Computed values

[r2SCAN+rVV10] CeCaRb₂S₄ (No. 10): Rb 4p electron count per atom (filled states) = 6.0, band center ε_4p − E_VBM of occupied Rb states = -10.06 eV, Ce 5d electron count per atom (filled states) = 2.1, Ce 4f electron count per atom (filled states) = 1.0, band center ε_4f − E_VBM of occupied Ce states = -0.67 eV, S 3p electron count per atom (filled states) = 5.0
[DFT-r2SCAN] AlZnAu₂Cu (No. 11): ε2 at 0.5 eV excluding the intraband (Drude) term = 76, ε2 at 0.75 eV excluding the intraband (Drude) term = 57, ε2 at 1 eV excluding the intraband (Drude) term = 50, ε2 at 1.25 eV excluding the intraband (Drude) term = 37, ε2 at 1.5 eV excluding the intraband (Drude) term = 28, ε2 at 2 eV excluding the intraband (Drude) term = 19
[r2SCAN+rVV10] SrGaAlSe4 (P4/nbm): elastic constant C11 = 56.3 GPa, elastic constant C12 = 22.2 GPa, elastic constant C13 = 18.7 GPa, elastic constant C33 = 101 GPa, elastic constant C44 = 22.4 GPa, elastic constant C66 = 20.7 GPa
[r2SCAN shifted to the HSE06 gap] Ti₂ZrPb₃O₉ (No. 8): refractive index in the long-wavelength limit = 2.35, clamped-ion dielectric permittivity ε(∞) = 5.54, real part of the complex refractive index at 589 nm = 2.44, optical anisotropy Δn in the long-wavelength limit = 0.032, birefringence (λ = 589 nm) = 0.037, Abbe value = 23